Simulation summary

Crystal; Symmetry; System; Method; Remark; Result
iseite (Mn₂Mo₃O₈); -; -; r²SCAN; without scattering by spins; "r2SCAN-BTE κl ∥ a at 300 K 12.32 W/(m K); b-axis κl at T = 300 K obtained by solving the BTE with the r²SCAN functional 12.32 W/(m K); lattice thermal conductivity κL in the c direction at 300 K from the phonon BTE with the r2SCAN functional 6.35 W/(m K); mean κ_lat at 300 K with no phonon–isotope scattering (r2SCAN phonon BTE) 10.51 W/(m K); lattice contribution to the thermal conductivity at 300 K, maximized over direction (Boltzmann equation, r2SCAN functional) 12.32 W/(m K)"
(110) Ba₂CuO₃ surface; Immm; -; r2SCAN+rVV10; -; surface energy 0.73 J/m²
TiMo₂Si₆; C222; -; r2SCAN, from the optical spectrum; -; plasma frequency of the conduction electrons 2.14 eV
CrVO4-type indium orthovanadate; -; -; the Bethe-Salpeter equation for an X-ray absorption spectrum (on r2SCAN's bands); at one of O's 2 sites; BSE absorption cross-section at the first O K-edge peak 2.59 Mb
OsAl3; P42/mnm; temperature: 300, mass of: Os, mass: 21.6; Boltzmann equation in the hybrid HSE06, with Os's mass set to 21.6; -; "coherence fraction κC/κL at 300 K (HSE06 phonon BTE, one element's mass changed) 2.45 %; Γ_4ph/Γ_total of heat-carrying modes (300 K, BTE, HSE06, modified mass for one element) 4.2 %; Λ50% of κL accumulation (300 K, BTE, HSE06, one element's mass changed) 123.7 nm; a-axis phonon thermal conductivity κph at T = 300 K from HSE06 Boltzmann transport with one element's mass artificially changed 13.67 W/(m K); κph,b (300 K, HSE06 BTE, modified mass for one atomic species) 13.67 W/(m K); κph parallel to c at 300 K from the Peierls–Boltzmann equation at the HSE06 level, with one element assigned a different mass 13.16 W/(m K)"
Cu₂HgSiSe₂S₂; C2; temperature: 600, bands: hse06, doping: 19; r2SCAN's bands fitted to HSE06's (with spin-orbit coupling); -; band gap (+) or band overlap (−) of the band structure used, in HSE06 with SOC 1.19 eV
Lu₃S₄; Cmmm; -; r²SCAN; -; "mass per unit volume 7.01 g cm⁻³; energy above the lowest-energy combination of other phases 7 meV/atom; crystal binding energy relative to isolated atoms 5.82 eV per atom; DOS(EF) 0.21 per eV per atom"
(0001) InSb₂Se₄ surface; R3̄m; -; r2SCAN+rVV10; -; surface energy 0.17 J/m²